MACE-MPA-0 (machine-learned potential) gives a neutral Sb vacancy (site 2 of 2) in PtGeSb2Te5 (space group P3m1) (36-atom cell, from the pure elements) (remark: doubtful: it includes the strain energy of another functional's geometry) a defect formation energy of -0.2 eV.

DFT (PBEsol) gives a neutral Sn-on-Si antisite defect (site 4 of 4) in ordered Sn$_{0.2}$Si$_{0.8}$C (space group P3m1, no. 156) (30-atom cell, from the pure elements) a defect formation energy of 2.2 eV.

SevenNet-l3i5 (machine-learned potential) gives neutral interstitial O in Ga$_3$PO$_7$ (space group R3m, no. 160) (33-atom cell, from the pure elements) a defect formation energy of 2.3 eV.

PW91 gives a neutral Sb vacancy (site 1 of 6) in InGa4AlSb6 (space group P3m1) (36-atom cell, from the pure elements) (remark: doubtful: it includes the strain energy of another functional's geometry) a defect formation energy of 2.5 eV.

PET-OMat-S+D3(BJ) (machine-learned potential) gives a neutral O-site vacancy (site 2 of 3) in alumina (Al$_2$O$_3$) (space group R3m, no. 160) (35-atom cell, Al-rich) a defect formation energy of 1.6 eV.

PET-OMat-S (machine-learned potential) gives a neutral Ru-site vacancy in RuPdSi$_4$ (space group R$\bar{3}$m, no. 166) (24-atom cell, from the pure elements) a defect formation energy of 1.7 eV.

DFT (PBE) gives a neutral Cd-site vacancy (next to 1 S and 3 Se) in ordered CdS$_{0.25}$Se$_{0.25}$Te$_{0.5}$ (space group R3m, no. 160) (32-atom cell, from the pure elements) (remark: doubtful: it includes the strain energy of another functional's geometry) a defect formation energy of 2.6 eV.

PET-OMat-S (machine-learned potential) gives a neutral Nb vacancy in rock-salt NbC (space group Fm-3m) (54-atom cell, Nb-rich) a defect formation energy of 3.9 eV.

WC predicts that a neutral La-on-Cd antisite defect in CaLaCd$_2$ (space group Fm$\bar{3}$m, no. 225) (32-atom cell, from the pure elements) (remark: doubtful: it includes the strain energy of another functional's geometry) has a defect formation energy of 1.4 eV.

PET-OMat-S (machine-learned potential) gives neutral interstitial Al in InGaAlP$_3$ (space group P3m1, no. 156) (24-atom cell, from the pure elements) a defect formation energy of 2.3 eV.

DFT (PBE) gives a neutral Hg-on-S antisite defect in Hg$_3$STe$_2$ (space group P3m1, no. 156) (24-atom cell, from the pure elements) a defect formation energy of 0.8 eV.

DFT (PBEsol) predicts that a neutral Te-site vacancy in PbCdSeTe (space group R3m, no. 160) (28-atom cell, from the pure elements) (remark: doubtful: it includes the strain energy of another functional's geometry) has a defect formation energy of 2.0 eV.

PET-OMat-S (machine-learned potential) gives neutral interstitial N in gallium nitride (GaN) (space group P6$_3$mc, no. 186) (under +3.6% of biaxial strain in the (0001) plane, 36-atom cell, N-rich) a defect formation energy of 3.5 eV.

DFT (PBEsol) predicts that a neutral Si-site vacancy in C54 titanium disilicide (space group Fddd, no. 70) (36-atom cell, Si-rich) has a defect formation energy of 2.9 eV.

DFT (PBEsol) predicts that a neutral Sn-site vacancy in Fe$_3$Sn (space group Fm$\bar{3}$m, no. 225) (32-atom cell, Sn-rich) has a defect formation energy of 0.8 eV.

r2SCAN+rVV10 gives a neutral S-site vacancy (next to 3 Zr) in ZrSnS$_4$ (space group P$\bar{3}$m1, no. 164) (24-atom cell, from the pure elements) (remark: doubtful: it includes the strain energy of another functional's geometry) a defect formation energy of 4.1 eV.

PBE+D3(BJ) predicts that neutral antisite Re on the Mo sublattice (site 1 of 2) in orthorhombic WMo2ReSe8 (space group Pmm2) (vs. pure elements, 24 atoms/cell) has a defect formation energy of 1.6 eV.

SevenNet-l3i5+D3(BJ) (machine-learned potential) predicts that a neutral Ti-on-Zr antisite in ZrTiN2O (space group Cc) (30-atom cell, from the pure elements) has a defect formation energy of 0.7 eV.

LAK predicts that a neutral H interstitial in rock-salt magnesium oxide (32-atom cell, O-rich) (remark: doubtful: it includes the strain energy of another functional's geometry) has a defect formation energy of 4.2 eV.

PET-OMAD-S (machine-learned potential) predicts that a neutral B interstitial in Ti$_2$HfCN$_2$ (space group P3m1, no. 156) (24-atom cell, from the pure elements) has a defect formation energy of 3.2 eV.

DFT (PBEsol) gives a neutral Mo vacancy in β-MoB2 (space group R-3m) (24-atom cell, B-rich) a defect formation energy of 2.3 eV.

AM05 gives a neutral Ba-site vacancy in Ba$_2$ZrTaO$_6$ (space group Fm$\bar{3}$m, no. 225) (40-atom cell, from the pure elements) (remark: doubtful: it includes the strain energy of another functional's geometry) a defect formation energy of 2.3 eV.

DFT-LDA gives a neutral Mg-site vacancy (next to 3 Ge and 9 Mg) in Mg$_5$Ge (space group R32, no. 155) (24-atom cell, Mg-rich) (remark: doubtful) a defect formation energy of 0.4 eV.

DFT-LDA predicts that a neutral In-site vacancy (site 2 of 3) in ordered In$_{0.75}$Ga$_{0.25}$Se (space group P3m1, no. 156) (32-atom cell, from the pure elements) (remark: doubtful: it includes the strain energy of another functional's geometry) has a defect formation energy of 2.4 eV.

SCAN gives a neutral Zn-on-Pd antisite in L10 PdZn (space group P4/mmm) (32-atom cell, Zn-rich) (remark: doubtful: it includes the strain energy of another functional's geometry) a defect formation energy of 0.2 eV.

DFT-LDA gives a neutral Hf-site vacancy (site 2 of 2) in Hf$_2$ZrCN$_2$ (space group Imm2, no. 44) (under -1% of biaxial strain in the (001) plane (on the ordered crystal's own axes), 30-atom cell, from the pure elements) a defect formation energy of 5.0 eV.

PET-OMat-S (machine-learned potential) gives a neutral Cd-site vacancy in ordered Cd$_{0.5}$Zn$_{0.5}$S (space group P3m1, no. 156) (36-atom cell, from the pure elements) a defect formation energy of 3.5 eV.

SevenNet-l3i5 (machine-learned potential) gives a neutral Mo-site vacancy (site 2 of 2) in ordered W$_{0.5}$Mo$_{0.5}$Se$_{0.25}$Te$_{1.75}$ (space group P3m1, no. 156) (36-atom cell, from the pure elements) (remark: doubtful: it includes the strain energy of another functional's geometry) a defect formation energy of 1.8 eV.

DFT (PBE) predicts that a neutral Zr-site vacancy in ordered Hf$_{0.75}$Zr$_{0.25}$N (space group Pm$\bar{3}$m, no. 221) (32-atom cell, from the pure elements) has a defect formation energy of 2.3 eV.

DFT-LDA predicts that a neutral As vacancy (next to 3 Al and 1 In) in InAl2As3 (space group P3m1) (54-atom cell, from the pure elements) (remark: doubtful: it includes the strain energy of another functional's geometry) has a defect formation energy of 3.6 eV.

PBEsol+D3(BJ) gives a neutral As-site vacancy (next to 3 Ga and 1 In) in CuPt-type In$_{0.5}$Ga$_{0.5}$As (28-atom cell, from the pure elements) (remark: doubtful: it includes the strain energy of another functional's geometry) a defect formation energy of 3.1 eV.

MACE-MPA-0+D3(BJ) (machine-learned potential) predicts that neutral interstitial S in 2H-molybdenum disulfide (space group P6$_3$/mmc, no. 194) (under +0.75% of biaxial strain in the (0001) plane, 24-atom cell, Mo-rich) has a defect formation energy of 3.5 eV.